optB88-vdW//rev-vdW-DF2 predicts that NH3 adsorbed on Ni(111) (remark: the same calculation in rev-vdW-DF2 missed its lab check on binding energies) has an adsorption Gibbs free energy ΔG_ads(T, p) at T = 200 °C and p = 10 Pa, harmonic approximation of 0.13 eV, an adsorption Gibbs free energy ΔG_ads(T, p) at T = 300 °C and p = 10 Pa, harmonic approximation of 0.34 eV and an adsorption Gibbs free energy ΔG_ads(T, p) at T = 400 °C and p = 10 Pa, harmonic approximation of 0.55 eV.
r2SCAN+rVV10 gives Rh_2/α-cristobalite SiO2(101), F coverage 4.9 per nm² (lowest-energy geometry found, no chemical reaction with the support) (remark: this method missed its lab check; an atom lies within the surface; rests on an intact structure that is metastable against reacting with the surface; the flat form isn't level) a binding energy per atom relative to isolated adatoms (positive = bound) of 0.65 eV and an energy to remove one atom from the cluster as an isolated adatom of 1.30 eV.
r2SCAN + dilute-defect thermodynamics gives Al3Ni5 [Cmmm, #65] (0.2 at.% Al excess, a < b) (remark: this method missed its lab check on diffusion in compounds) a Q_eff (Al vacancy, ∥ c, 300 °C), formation plus migration of 3.23 eV, a Q_eff (Ni vacancy, ∥ c, 300 °C), formation plus migration of 2.85 eV, an effective activation energy for diffusion along c via the Al antisite-vacancy pair at 300 °C (formation + migration) of 2.87 eV and a Q_eff (Ni interstitial, ∥ c, 300 °C), formation plus migration of 4.42 eV.
ωB97M-V//ωB97X-D3(BJ) gives the gas-phase dissociation BF3(PMe3)⁺ (in loosely held pieces) → BF3⁺ + PMe3 (remark: not checked against measurements) a dissociation energy at 0 K of 7.56 eV.
transition-state theory on ωB97M-V//PBE0-D3(BJ) gives the gas-phase reaction SeF2 + H2O → SeF(OH) + HF (remark: not checked against measurements; the barrier from the reactants' complex may be much higher) a log10 of the reaction frequency per molecule (s⁻¹) in 100 Pa of co-reactant at 200 °C of -9.5, a log10 of the reaction frequency per molecule (s⁻¹) in 100 Pa of co-reactant at 300 °C of -7.3 and a log10 of the reaction frequency per molecule (s⁻¹) in 100 Pa of co-reactant at 400 °C of -5.8.
rev-vdW-DF2//r2SCAN+rVV10 predicts that Ge(100)-(2×1) with one OH and one H on each dimer (OH all on the same side of the row) and adsorbed O3 (molecularly adsorbed at 0.78 per nm²) (remark: not checked against measurements; at best metastable, as a reacted form is lower in r2SCAN+rVV10; a bond of the surface opens) has an adsorption energy (negative if bound) of -1.30 eV.
LAK on r2SCAN geometries predicts that an O atom (bonded to 2 In, 1 Ga and 1 Zn; 3.11 Å from the defect) at an O vacancy (charge +2; the missing O was bonded to 2 In and 2 Zn; nearest metals In at 2.0 Å, Zn at 2.5 Å, In at 2.6 Å, Zn at 3.1 Å and Zn at 3.3 Å) in low-density non-crystalline InGaZnO4 (mass density 5.53 g/cm³) (remark: such values missed their lab check; a learned potential made the glass; includes a lasting rearrangement of the glass) has a C_Q(¹⁷O) of -3.11 MHz.
r2SCAN+rVV10 predicts that the reaction NH2* → NH* + H* (decomposition of an adsorbed fragment; the group's H moves to a surface C atom that is two bonds from its site) at two neighbouring top atoms (C-NH2 and bare C) on otherwise H-covered 4H-SiC(000-1) (0.98 nm² simulation cell) has a Bader charge of the reacting C atom at the transition state of -2.44 e, a Bader charge of the reacting N atom at the transition state of -0.93 e and a Bader charge of the reacting H atom at the transition state of 0.31 e.
PBE0-D3(BJ)//ωB97X-D3(BJ) predicts that gas-phase negative ion formation via e⁻ + GaH2I → GaH2 + I⁻ (remark: not checked against measurements) has an Eth (thermochemical, 0 K) of 0.32 eV.
r2SCAN ΔSCF on r2SCAN+rVV10 geometries gives a C atom (in C9H9O3Ru; bonded to 3 H and C) of the adsorbed product of the step Ru(dmbd)(CO)3 → C9H9O3Ru* + H* (Ru(dmbd)(CO)3 dissociates at a C-H bond of one of the diene's methyls; dmbd = 2,3-dimethylbutadiene) on adsorbate-free Pt(111) (at a coverage of 0.94/nm²) (remark: its lab check passed, but had no case like this; the program warned about the relaxation's electronic state; the product may have lower forms) a BE(C 1s) relative to the Fermi edge with single-line experimental calibration of 284.02 eV.
HISS gives interstitial Ir in wurtzite GaN [P63mc] (net spin 0 μB at charge +1 and 1 μB at charge 0) (remark: this method missed its lab check) a donor level (+1/0) above Ev of 2.59 eV and a donor level (+1/0) below Ec of 1.46 eV.
ωB97X-D3(BJ) predicts that gaseous Bi(vinyl)3⁻ (doublet, anion of: trivinylbismuth) (remark: the ion is at best metastable) has a net Hirshfeld charge on the Bi atom of 0.10 e, a least positive Hirshfeld charge on one vinyl ligand of -0.41 e, a most positive Hirshfeld charge on one vinyl ligand of -0.31 e, an integrated spin density on the Bi atom (Hirshfeld partitioning) of 0.47, a lowest Hirshfeld spin population on one vinyl ligand of 0.09 and a highest Hirshfeld spin population on one vinyl ligand of 0.23.
PBEsol gives H at the asymmetric 52.2° grain boundary (3 -4 0)/(2 -11 10) (Σ75) in fcc Ir (lowest arrangement found, 3.61 solute atoms per nm²) (remark: not checked against measurements) an average segregation energy per solute atom (reference: most stable site in bulk Ir, negative if bound) of -0.84 eV.
r2SCAN+rVV10 predicts that the reaction Hf(NMe2)4 → Hf(NMe2)3* + NMe2* (Hf(NMe2)4 = tetrakis(dimethylamido)hafnium) on hydroxylated monoclinic ZrO2(-111), with 4.5 bridging OH per nm² (1.33 nm² cell) (remark: not checked against measurements) has a reaction energy to the adsorbed products, relative to the separated reactants of -2.51 eV.
transition-state theory on r2SCAN-D4//PBE0-D3(BJ) with Lindemann falloff predicts that the gas-phase reaction Cu(dmap)2 → CuH(dmap) + CH3N(CH3)CH2C(CH3)O (dmap: 1-dimethylamino-2-propoxide) (remark: the same calculation in ωB97M-V missed its lab check on main-group rates; the saddle lies below the separated products) has a lg(k/s⁻¹) at 300 °C in 100 Pa of N2 of 1.3.
r2SCAN+rVV10//rev-vdW-DF2 predicts that I* on Al-terminated RuAl(100) (* = surface-bound atom) (remark: the same calculation in rev-vdW-DF2 missed its lab check on binding energies) has an adsorption Gibbs free energy ΔG_ads(T, p) at T = 200 °C and p = 10 Pa, harmonic approximation of -2.12 eV, an adsorption Gibbs free energy ΔG_ads(T, p) at T = 300 °C and p = 10 Pa, harmonic approximation of -1.92 eV and an adsorption Gibbs free energy ΔG_ads(T, p) at T = 400 °C and p = 10 Pa, harmonic approximation of -1.71 eV.
rev-vdW-DF2 predicts that CH3N(CH)CCHN(CH2)CH2 on Ni-terminated δ-Ni2Si(100), axes b < a < c (remark: this method missed its lab check) has a formation energy relative to CH4(g), NH3(g) and H2(g) of 7.34 eV.
ωB97M-V/C-PCM//B3LYP-D4 gives the aqueous cleavage of the Si-O bond of Si(OH)2F-OSiH3 (a cluster model of SiO2) by OH⁻ (no further explicit waters, etchant at 1 mol/L, associative path) (remark: this method missed its lab check; the change with temperature is unreliable; with so few waters the separated reactants lie too high, so the etchant seems too reactive) a lg(k/s⁻¹) per bond from Eyring theory at 80 °C and c(etchant) = 1 mol/L of 5.5.
RPBE gives a pseudomorphic Pt film on Au(110) (remark: the same calculation in r2SCAN+rVV10 missed its lab check on wetting; two layers have merged into one denser, buckled layer) an energy per atom to add ML 3, referenced to strain-free bulk metal of 0.17 eV.
optB88-vdW//rev-vdW-DF2 gives the reaction 1/2 [Cu(iPr-amd)]2(g) → Cu(s) + 4/3 CH3CCH(g) + C2H2(g) + 2 HCN(g) + 23/6 H2(g) (iPr-amd: N,N'-diisopropylacetamidinate) (remark: this method missed its lab check, putting depositions too far uphill) an electronic energy change of the reaction, ΔE of 9.76 eV, a ΔG at 200 °C with each gas at 1 bar of 3.03 eV, a ΔG at 300 °C with each gas at 1 bar of 1.88 eV and a ΔG at 400 °C with each gas at 1 bar of 0.73 eV.
r2SCAN+rVV10//rev-vdW-DF2 gives the CH2CHCH2/Ru(0001) adsorption system (remark: the same calculation in rev-vdW-DF2 missed its lab check) a formation energy with CH4(g) and H2(g) as reference states of 1.69 eV.
ωB97M-V/C-PCM//B3LYP-D4 gives the aqueous cleavage of the Si-O bond of Si(CH3)3-OSi(OH)3 (a cluster model of a silylated oxide or low-k film) by water (extra explicit H2O: 3, medium: pure water, mechanism: direct with no adduct) (remark: this method missed its lab check) an activation free energy at 25 °C (largest rise from the reactants or any earlier minimum) of 157.7 kJ mol⁻¹ and a log10 of the Eyring rate constant per bond (s⁻¹) in pure water at 25 °C of -14.8.
PBEsol predicts that Li migration by the interstitial mechanism in C [Fd-3m] (path: the lowest for long-range travel, charge +1) (remark: the same calculation in r2SCAN missed its lab check) has a lowest eigenvalue of the saddle-point elastic dipole tensor relative to the orientation-averaged ground state (positive for lattice expansion) of -8.6 eV, an intermediate principal value of the saddle-point elastic dipole tensor relative to the orientation-averaged ground state (positive = expansive) of 9.7 eV and a largest eigenvalue of ΔPij = Pij(saddle) − ⟨Pij(ground state)⟩ averaged over orientations (positive for lattice expansion) of 9.7 eV.
rev-vdW-DF2//r2SCAN+rVV10 predicts that the reaction CF3C2H4SH → C3H4F3S* + H* (by S-H scission) on a-Al2O3 with a surface OH coverage of 7.2 per nm² (1.11 nm² periodic slab model) (remark: not checked against measurements; one patch of a glass that a learned potential made; the slab has a lower form) has a reaction energy to the adsorbed products, relative to the separated reactants of -0.55 eV.
r2SCAN with a full core hole predicts that an O atom (neighbours In at 2.08 Å (which has 5 O), In at 2.28 Å (6 O), In at 2.32 Å (6 O), In at 2.52 Å (6 O)) in amorphous In2O3 (defect-free, quenched sample 2, 1 eV broadening, energy scale calibrated to ZnO's measured peak) (remark: such values missed their lab check; a learned potential made the glass) has an O K-edge absorption onset at a cross section of 0.25 Mb of 530.88 eV, a centroid energy of the O K-edge absorption spectrum between 528 and 548 eV of 537.72 eV and a photon energy at the only peak of the oxygen K-edge X-ray absorption spectrum of 534.5 eV.
r2SCAN+rVV10 predicts that a 180° ferroelectric domain wall lying in the (31-40) plane of wurtzite CuBr (kinked IDB*, kink spacing 3½ cells, migrating by kink motion, +3% biaxial strain perpendicular to the polar axis) (remark: not checked against measurements; small changes of the gap are unreliable) has a computed bandgap (of a single domain, on the supercell's k-mesh) of 0.87 eV, a computed bandgap (with the walls, on the supercell's k-mesh) of 0.88 eV, an E_VBM − E_VBM(single domain) of -0.04 eV and a CBM relative to the single-domain CBM of -0.03 eV.
scalar-relativistic r2SCAN predicts that the Cr + Co system (two neutral atoms in free space) (pair energy minus the sum of the isolated-atom energies, lowest state found) (remark: not checked against measurements) has an E_int at R = 0.5 Å of 1092.6 eV, an E_int at R = 0.6 Å of 551.9 eV and an E_int at R = 0.7 Å of 297.4 eV.
r2SCAN on HSE06 geometries predicts that a ruthenium-for-hafnium substitution (Ru_Hf) in baddeleyite-type HfO2 (charge 0, spin 1, about C1 symmetry, nucleus: Hf with 7 O at 2.04 to 2.22 Å, 3.16 Å from the atom with the most spin) has an atomic spin population (Voronoi partitioning) of 0.002 electrons.
r2SCAN-D4//ωB97X-D3(BJ) predicts that the gas-phase EI fragmentation HfF2(NH3) + e⁻ → [HfF(NH3)]⁺ + F + 2e⁻ (remark: not checked against measurements; the spin-orbit correction may lower a closed shell slightly too much) has an Eth (thermochemical, 0 K) of 12.64 eV.
r2SCAN-D4/SMD//B3LYP-D4 predicts that the aqueous cleavage of the Si-C bond of SiF3-CH2SiH3 (a cluster model of SiC or SiCO) by F⁻ (3 further explicit waters, etchant at 1 mol/L, associative path) (remark: this method missed its lab check; no saddle was found, so a constrained structure stands in for it; in ωB97M-V/SMD it lies below a neighboring minimum, so is no barrier from that side) has a relative Gibbs energy of TS1 (Si-F formation, 25 °C, separated reactants taken as zero) of 27.8 kJ mol⁻¹.
transition-state theory on HSE06-D3(BJ)//r2SCAN+rVV10 predicts that the reaction Ge2H6(g) + H* → GeH3* + GeH4(g) (exchange with a surface group; the molecule's Ge atom gives one of its own H atoms to the leaving group, and takes the surface's) at a surface Ge atom next to Ge on hydrogen-covered silicon (001) 2×1 surface (2.36 nm² simulation cell) (remark: not checked against measurements) has a log10(rate/s⁻¹) per free site from the gas at 1 Torr, 400 °C of -5.8, a log10(rate/s⁻¹) per free site from the gas at 1 Torr, 600 °C of -3.7, a log10(rate/s⁻¹) per free site from the gas at 1 Torr, 800 °C of -2.3, a log10(rate/s⁻¹) per free site from the gas at 1 Torr, 1000 °C of -1.3, a log10 of the rate constant in s⁻¹ from the adsorbed state at 400 °C of 1.5 and a log10 of the rate constant in s⁻¹ from the adsorbed state at 600 °C of 4.3.
optB88-vdW//rev-vdW-DF2 predicts that the reaction CH3NCH2* → CH3NCH* + H* on Mo(110) (remark: the same calculation in rev-vdW-DF2 missed its lab check) has an activation energy from the adsorbed reactant of 0.38 eV and an ETS relative to the gas-phase reactant of -2.21 eV.